Calculated properties

Calculations on Zr4C2AsSe in P-6m2, #187 with PBEsol yield a minimum optical phonon frequency ω_min at the Γ point (imaginary modes negative) of 104.5 cm^-1, a phonon contribution to the basal-plane electrical resistivity at 300 K of 23.98 μΩ cm, a phonon-limited electrical resistivity ρc at 300 K of 49.25 μΩ cm, an EPC constant λ of 0.322 and a mean free path of electrons at 300 K of 7.285 nm.
With PET-OMAD-S (machine-learned potential), we obtain for Al2GaNP2 in P3m1, #156 (+0.5% isotropic strain within the (0001) plane) an average volume per atom of 17.0 Å3/atom.